Calculated properties

Q: What does r2SCAN+U give for monoclinic MnO<sub>8</sub>V<sub>3</sub>Zn<sub>2</sub> (C2/m, monoclinic)?
A: The calculated band gap is 0.6 eV.

Task: estimate the DFT-r2SCAN result for tetragonal Mn<sub>2</sub>RhTa<sub>3</sub> (P4/mmm, tetragonal).
Answer: Ta-5d N(E<sub>F</sub>) per eV per Ta atom 0.57, Mn-3d N(E<sub>F</sub>) per eV per Mn atom 0.40 and Rh-4d N(E<sub>F</sub>) per eV per Rh atom 0.61

Q: What does DFT-r2SCAN give for monoclinic Ca<sub>2</sub>Ge<sub>2</sub>Rh (C2/m, monoclinic)?
A: The elastic tensor component C<sub>46</sub> is 0.4 GPa.

Q: What does DFT-HSE06 give for cubic AgO<sub>4</sub>Pd<sub>2</sub> (Fd-3m, cubic)?
A: The calculated band gap is 0.0 eV.

Q: What does DFT-r2SCAN give for tetragonal InRh<sub>2</sub>Sc<sub>3</sub> (P4/mmm, tetragonal)?
A: The R at λ = 450 nm is 39 %, the R at λ = 550 nm is 45 %, the R at λ = 633 nm is 48 % and the R at λ = 650 nm is 49 %.

Task: estimate the DFT-r2SCAN result for tetragonal GaMn<sub>4</sub>Ta<sub>3</sub> (P4/mmm, tetragonal).
Answer: net magnetization 0.7 μB/atom

Q: What does DFT-r2SCAN give for monoclinic BiInLi<sub>2</sub>Se<sub>4</sub> (P2/m, monoclinic)?
A: The ΔH<sub>f</sub> is -0.9 eV per atom.

Task: estimate the DFT-HSE06 result for monoclinic CsLiO<sub>8</sub>Os<sub>2</sub> (C2/m, monoclinic).
Answer: highest Os on-site moment magnitude within atom-centered spheres 0.30 Bohr magnetons and highest O on-site moment magnitude within atom-centered spheres 0.10 Bohr magnetons